* YSc<sub>2</sub>In<sub>3</sub>N<sub>6</sub> (space group No. 156), neutral v<sub>Sc</sub> defect (site 1 of 2), 36-atom cell: DFT-PBEsol mean outward relaxation of the nearest neighbours around the defect 0.166 Å, largest displacement of a host atom 0.175 Å
* SiTe<sub>2</sub> (space group No. 122): PW91 E<sub>form</sub> -0.04 eV/atom